Computed values

r²SCAN gives SrAuAl in No. 62 a heat of formation of -0.66 eV per atom. r²SCAN predicts that Nb substituting for Cu (site 1 of 2) in kesterite Cu2ZnSnSe4 in I-4 (1 in 10) has a substitution energy of 1.26 eV. PBEsol predicts that Ni2CuGe4 in No. 166 has an average volume per atom of 14.6 Å^3/atom. PET-OMAD-S (machine-learned potential) gives a (001)-oriented Ba2Sr2Zn surface in No. 139 (13.4 Å film) a surface formation energy of 0.31 J m⁻². r²SCAN gives V_Sb^× (8-fold site) in Hf2SnSb3 in No. 115 (24-atom cell, from the pure elements) a formation energy E_f of 0.57 eV. r2SCAN+rVV10 gives La2OSe2 in No. 36 an average volume per atom of 25.0 Å^3/atom. HSE06 gives W_Pt in A15 Nb3Pt (1 in 8) a substitution energy of 1.03 eV. HSE06 predicts that BaPb3Se3S in No. 139 has a computed bandgap energy of 1.40 eV.